DFT results

Formula & Symmetry & System & Functional & Result \\
\hline
Hg₃Ge₃Si₅O₁₇ & P1 & - & DFT (r2SCAN) & theoretical Kane energy at the minimum direct band gap 0.03 eV \\
scheelite-type CaZnF₄ & - & - & DFT (r2SCAN) & theoretical Kane energy at the minimum direct band gap 1.11 eV \\
WO₂Br₂ & Cc & - & r2SCAN+D4 & theoretical Kane energy at the minimum direct band gap 0.03 eV \\
K₂TiP₂ & Ibam & - & r2SCAN+rVV10 & theoretical Kane energy at the minimum direct band gap 0.00 eV \\
rutile SnO2 & P42/mnm & - & DFT (r2SCAN) & theoretical Kane energy at the minimum direct band gap 0.00 eV \\
KMgSb & P4/nmm & - & r2SCAN+rVV10 & theoretical Kane energy at the minimum direct band gap 0.00 eV; theoretical absorption onset offset E_onset − Eg 0.27 eV \\
Ba₂AuInO₅ & P4/mmm & - & r2SCAN+rVV10 & theoretical Kane energy at the minimum direct band gap 0.00 eV \\
Na4ZnPCl3 & P4/nmm & - & r2SCAN+rVV10 & theoretical Kane energy at the minimum direct band gap 0.00 eV \\
Ba₈Ti₃SiS₁₆ & Cm & - & DFT (r2SCAN) & theoretical Kane energy at the minimum direct band gap 0.07 eV \\
MgInBr₃ & Cmcm & - & r2SCAN+rVV10 & theoretical Kane energy at the minimum direct band gap 0.00 eV \\
BaSb2O6 & P-31m & - & DFT (r2SCAN) & theoretical Kane energy at the minimum direct band gap 0.02 eV \\
Sr₂NBr & R3̄m & - & DFT (r2SCAN) & theoretical Kane energy at the minimum direct band gap 0.51 eV \\
chalcopyrite AgGaSe₂ & I4̄2d & - & r2SCAN+rVV10 & theoretical Kane energy at the minimum direct band gap 2.75 eV \\
RbCdSb & P6̄m2 & - & r2SCAN+rVV10 & theoretical Kane energy at the minimum direct band gap 10.76 eV \\
CsAgO₂ & Cmcm & - & r2SCAN+rVV10 & theoretical Kane energy at the minimum direct band gap 0.00 eV \\
HBO2 & P21 & gap: G0W0, wavelength: 157, thickness: 500 & r2SCAN+rVV10 & theoretical Kane energy at the minimum direct band gap 0.86 eV \\